The reaction Ru(chd)(CO)3 → Ru(chd)(CO)2* + CO (Ru(chd)(CO)3 = tricarbonyl(1,3-cyclohexadiene)ruthenium) at a full inhibitor layer of acetic acid (bound by AcOH + NH2* → C2H3O2* + NH3; 4.3 per nm²), less one molecule per cell, on amorphous Si3N4 with 4.3 NH2 and 4.3 NH per nm² (1.16 nm² cell) was studied in optB88-vdW//r²SCAN+rVV10 (remark: not checked against measurements; an unconfirmed saddle; its edge-sharing tetrahedra may be unusually reactive; one patch of a glass that a learned potential made; the slab has a lower form), where its TS energy relative to separated reactants equals 0.60 eV, its activation energy E$_{a}$ referenced to the adsorbed state equals 1.58 eV and its transition-state energy difference between the inhibited and uninhibited surfaces (inhibited − uninhibited, each at its best site) equals -0.03 eV.

The reaction HfCp2Cl2 → Hf(C5H5)2Cl* + Cl* (HfCp2Cl2 = dichlorobis(cyclopentadienyl)hafnium) at a full inhibitor layer of butanethiol (bound by BuSH → C4H9S* + ½ H2; 5.7 per nm²), less one molecule per cell, on pristine Ru(0001) (1.57 nm² cell) was studied in r²SCAN+rVV10 (remark: not checked against measurements; its electronic state is in doubt), where its TS energy relative to separated reactants equals 1.72 eV, its activation energy E$_{a}$ referenced to the adsorbed state equals 2.33 eV and its transition-state energy difference between the inhibited and uninhibited surfaces (inhibited − uninhibited, each at its best site) equals 3.97 eV.

The reaction [C2H3O2]* + Ru(dmbd)(CO)3 → [C2H3O2]Ru(dmbd)(CO)2* + CO (Ru(dmbd)(CO)3 = tricarbonyl(2,3-dimethylbutadiene)ruthenium) at a full inhibitor layer of acetic acid (bound by AcOH → C2H3O2* + ½ H2; 6.7 per nm²), less one molecule per cell, on bare Cu(111) (1.48 nm² cell) was studied in optB88-vdW//r²SCAN+rVV10 (remark: not checked against measurements; an unconfirmed saddle), where its TS energy relative to separated reactants equals 1.20 eV and its activation energy E$_{a}$ referenced to the adsorbed state equals 1.98 eV.

The reaction O-H* + Ru(EtCp)2 → O-Ru(EtCp)* + EtCpH (Ru(EtCp)2 = bis(ethylcyclopentadienyl)ruthenium) at a full inhibitor layer of butyltrihydroxysilane (bound by Si(nBu)(OH)3 → SiC4H11O3* + H*; 2.8 per nm²) on methylated a-SiO$_{2}$ representing SiOCH, with surface densities of 2.8 nm⁻² for Si-CH$_{3}$ and 1.4 nm⁻² for OH (1.45 nm² cell) was studied in rev-vdW-DF2//r²SCAN+rVV10 (remark: not checked against measurements; a higher saddle may lie on the way; a lower path may exist; one patch of a glass that a learned potential made; the slab may have a lower form), where its TS energy relative to separated reactants equals 3.57 eV, its activation energy E$_{a}$ referenced to the adsorbed state equals 4.33 eV and its transition-state energy difference between the inhibited and uninhibited surfaces (inhibited − uninhibited, each at its best site) equals 2.37 eV.

Within r²SCAN+rVV10, the reaction O-[C3H9Si]* + Hf(NMe2)4 → O-Hf(NMe2)3* + [C3H9Si]NMe2 (Hf(NMe2)4 = tetrakis(dimethylamido)hafnium) at a full inhibitor layer of (dimethylamino)trimethylsilane (bound by SiMe3(NMe2) + H* → SiC3H9* + C2H7N; 2.7 per nm²), less one molecule per cell, on amorphous MoO$_{3}$ with 4.1 OH/nm² (model of the native oxide on Mo) (1.46 nm² cell) (remark: not checked against measurements; from a constrained structure, not a true saddle; its electronic state is in doubt; may be too low, as electrons probably enter the slab's coarsely sampled conduction band; one patch of a glass that a learned potential made) is found to have a TS energy relative to separated reactants of 1.47 eV and an activation energy E$_{a}$ referenced to the adsorbed state of 3.03 eV.

Within HSE06-D3(BJ)//r²SCAN+rVV10, the reaction [C4H10O3P]H* + MoO2Cl2 → [C4H10O3P]MoO2Cl* + HCl at a full inhibitor layer of butylphosphonic acid (bound by BuPO3H2 + OH* → PC4H10O3* + H2O; 4.5 per nm²) on hydroxylated monoclinic ZrO$_{2}$($\bar{1}$11) facet bearing 4.5 bridging OH groups per square nanometer (1.33 nm² cell) (remark: not checked against measurements; an unconfirmed saddle; the reference layer relaxed to a lower form) is found to have a TS energy relative to separated reactants of 0.26 eV and an activation energy E$_{a}$ referenced to the adsorbed state of 0.87 eV.

Within r²SCAN+rVV10, the reaction O-H* + MoO2Cl2 → O-MoO2Cl* + HCl at a full inhibitor layer of bis(dimethylamino)dimethylsilane (bound by SiMe2(NMe2)2 + H* → SiC4H12N* + C2H7N; 2.0 per nm²), less one molecule per cell, on amorphous TiO2 with 4.1 OH per nm² (1.46 nm² cell) (remark: not checked against measurements; one patch of a glass that a learned potential made) is found to have a TS energy relative to separated reactants of -0.20 eV, an activation energy E$_{a}$ referenced to the adsorbed state of 0.86 eV, a transition-state energy difference between the inhibited and uninhibited surfaces (inhibited − uninhibited, each at its best site) of 0.67 eV, an adsorbed-product state energy with respect to the isolated reactants of -0.78 eV and an overall reaction energy, separated reactants to separated products of -0.37 eV.

The reaction [C6H6N]* + SiH2I2 → I* + [C6H6N]SiH2I* at a full inhibitor layer of aniline (bound by aniline → C6H6N* + ½ H2; 4.5 per nm²), less one molecule per cell, on pristine (100) surface of TiN (1.78 nm² cell) was studied in r²SCAN+rVV10 (remark: not checked against measurements), where its TS energy relative to separated reactants equals 0.48 eV and its activation energy E$_{a}$ referenced to the adsorbed state equals 1.25 eV.

Within HSE06-D3(BJ)//r²SCAN+rVV10, the reaction O-H* + Ru(EtCp)2 → O-Ru(EtCp)* + EtCpH (Ru(EtCp)2 = bis(ethylcyclopentadienyl)ruthenium) at a full inhibitor layer of butanethiol (bound by BuSH + OH* → C4H9S* + H2O; 3.3 per nm²) on amorphous HfO2 with 6.7 OH per nm² (1.19 nm² cell) (remark: not checked against measurements; from a constrained structure, not a true saddle; one patch of a glass that a learned potential made) is found to have a TS energy relative to separated reactants of 1.07 eV, an activation energy E$_{a}$ referenced to the adsorbed state of 1.90 eV and a transition-state energy difference between the inhibited and uninhibited surfaces (inhibited − uninhibited, each at its best site) of 0.35 eV.

Within r²SCAN+rVV10, the reaction [S]* + Hf(OtBu)4 → OtBu* + [S]Hf(OtBu)3* (Hf(OtBu)4 = tetrakis(tert-butoxo)hafnium) at a full inhibitor layer of butanethiol (bound by BuSH → C4H9* + S* + ½ H2; 2.7 per nm²) on pristine W(110) (1.48 nm² cell) (remark: not checked against measurements) is found to have a TS energy relative to separated reactants of 1.91 eV, an activation energy E$_{a}$ referenced to the adsorbed state of 2.85 eV, an adsorbed-product state energy with respect to the isolated reactants of 1.53 eV and an overall reaction energy, separated reactants to separated products of 5.10 eV.

The reaction [C2H5O]* + MoCl5 → Cl* + [C2H5O]MoCl4 at a full inhibitor layer of ethanol (bound by EtOH + OH* → C2H5O* + H2O; 4.7 per nm²), less one molecule per cell, on amorphous Ta$_{2}$O$_{5}$ with 4.7 OH/nm² (1.27 nm² cell) was studied in optB88-vdW//r²SCAN+rVV10 (remark: not checked against measurements; from a constrained structure, not a true saddle; one patch of a glass that a learned potential made; the slab has a lower form; the top may be a constrained point on the way into the layer), where its TS energy relative to separated reactants equals -0.49 eV.

Within PBE0-D3(BJ) on r²SCAN+rVV10 geometries, the reaction Si-N + NH3 → Si-NH2 + H-N of one molecule with one Si-N bond in hydrogenated amorphous silicon carbonitride (SiCN:H) with 21% H (modelled as Si46N32C26H28) (at one 1.84 Å bond picked for a low transition state, with the attacked Si bonded to 1 N and 3 C, and the leaving N to 3 Si at angles of 84° and 132° to the bond) (remark: barely checked against measurements; the glass is a bond-switching model; this glass's gap and easiest reactions may be those of defects; probably about 0.2 eV too low, to judge by coupled cluster on molecules) is found to have a ΔE‡ (relative to the separated gas molecule and glass) of -0.22 eV and an energy barrier relative to the most stable pre-reaction complex at the bond of 0.27 eV.

The reaction Ru(tmm)(CO)3 → Ru(tmm)(CO)2* + CO* (Ru(tmm)(CO)3 = tricarbonyl(trimethylenemethane)ruthenium) at a full inhibitor layer of 3-hexyne (bound by hexyne → C6H9* + H*; 2.6 per nm²) on bare C54 TiSi$_{2}$(001) surface (1.57 nm² cell) was studied in optB88-vdW//r²SCAN+rVV10 (remark: not checked against measurements; an unconfirmed saddle; the slab has a lower form), where its TS energy relative to separated reactants equals 0.86 eV, its activation energy E$_{a}$ referenced to the adsorbed state equals 1.39 eV and its transition-state energy difference between the inhibited and uninhibited surfaces (inhibited − uninhibited, each at its best site) equals 3.04 eV.

The reaction MoO2Cl2 → MoO2Cl* + Cl* at a full inhibitor layer of hexafluoroacetylacetone (enol) (bound by Hhfac → C5HO2F6* + ½ H2; 2.6 per nm²), less one molecule per cell, on bare Mo(110) (1.54 nm² cell) was studied in r²SCAN+rVV10 (remark: not checked against measurements), where its TS energy relative to separated reactants equals -3.87 eV, its activation energy E$_{a}$ referenced to the adsorbed state equals 0.11 eV and its adsorbed-product state energy with respect to the isolated reactants equals -4.10 eV.

The reaction [C2H2N3]H* + MoCl5 → [C2H2N3]MoCl4* + HCl at a full inhibitor layer of 1,2,4-triazole (bound by triazole + OH* → C2H2N3* + H2O; 2.7 per nm²), less one molecule per cell, on amorphous Al$_{2}$O$_{3}$ with 7.2 OH/nm² (1.11 nm² cell) was studied in optB88-vdW//r²SCAN+rVV10 (remark: not checked against measurements; an unconfirmed saddle; one patch of a glass that a learned potential made; the slab has a lower form), where its TS energy relative to separated reactants equals 1.17 eV and its activation energy E$_{a}$ referenced to the adsorbed state equals 3.01 eV.

Within optB88-vdW//r²SCAN+rVV10, the reaction [C4H9S]* + Hf(NMe2)4 → NMe2* + [C4H9S]Hf(NMe2)3 (Hf(NMe2)4 = tetrakis(dimethylamido)hafnium) at a full inhibitor layer of butanethiol (bound by BuSH + OH* → C4H9S* + H2O; 5.2 per nm²), less one molecule per cell, on amorphous InGaZnO$_{4}$ with 6.9 OH/nm² (1.16 nm² cell) (remark: not checked against measurements; from a constrained structure, not a true saddle; one patch of a glass that a learned potential made; the slab has a lower form) is found to have a TS energy relative to separated reactants of 0.74 eV and an activation energy E$_{a}$ referenced to the adsorbed state of 1.64 eV.

The reaction Si-O + H2 → Si-H + H-O of one molecule with one Si-O bond in amorphous porous organosilicate (SiCOH) with a 2:3 molar ratio of methyl groups to silicon (Si$_{27}$C$_{18}$O$_{45}$H$_{54}$ structural model) (at one 1.63 Å bond picked as typical, with the attacked Si bonded to 3 O and 1 C, and the leaving O to 2 Si at an angle of 133° to the bond) was studied in r²SCAN on r²SCAN+rVV10 geometries (remark: barely checked against measurements; the glass is a bond-switching model; probably about 0.2 eV too low, to judge by coupled cluster on molecules), where its ΔE‡ (relative to the separated gas molecule and glass) equals 2.80 eV and its energy barrier relative to the most stable pre-reaction complex at the bond equals 2.81 eV.

Within rev-vdW-DF2 on r²SCAN+rVV10 geometries, the reaction Si-N + HF → Si-F + H-N of one molecule with one Si-N bond in Si$_{2}$N$_{2}$O in non-crystalline form (at one 1.75 Å bond picked as typical, with the attacked Si bonded to 4 N, and the leaving N to 3 Si at angles of 109° and 121° to the bond) (remark: barely checked against measurements; a learned potential made the glass; probably about 0.2 eV too low, to judge by coupled cluster on molecules; the attacked bond doesn't fully break) is found to have a ΔE‡ (relative to the separated gas molecule and glass) of 1.58 eV and an energy barrier relative to the most stable pre-reaction complex at the bond of 1.91 eV.

The reaction Ru(tmm)(CO)3 → Ru(tmm)(CO)2* + CO (Ru(tmm)(CO)3 = tricarbonyl(trimethylenemethane)ruthenium) at a full inhibitor layer of (dimethylamino)trimethylsilane (bound by SiMe3(NMe2) + H* → SiC3H9* + C2H7N; 2.8 per nm²), less one molecule per cell, on Cu2O(100) with 5.6 bridging OH per nm² (a model of copper's native oxide) (1.43 nm² cell) was studied in HSE06-D3(BJ)//r²SCAN+rVV10 (remark: not checked against measurements), where its TS energy relative to separated reactants equals 1.46 eV, its activation energy E$_{a}$ referenced to the adsorbed state equals 2.28 eV, its transition-state energy difference between the inhibited and uninhibited surfaces (inhibited − uninhibited, each at its best site) equals 0.43 eV, its adsorbed-product state energy with respect to the isolated reactants equals 1.11 eV and its overall reaction energy, separated reactants to separated products equals 0.85 eV.

Within r²SCAN+rVV10, the reaction [C2H3O2]* + HfCl4 → Cl* + [C2H3O2]HfCl3 at a full inhibitor layer of acetic acid (bound by AcOH + OH* → C2H3O2* + H2O; 3.4 per nm²), less one molecule per cell, on amorphous WO3 with 4.1 OH per nm² (a model of tungsten's native oxide) (1.46 nm² cell) (remark: not checked against measurements; from a constrained structure, not a true saddle; one patch of a glass that a learned potential made) is found to have a TS energy relative to separated reactants of -0.28 eV.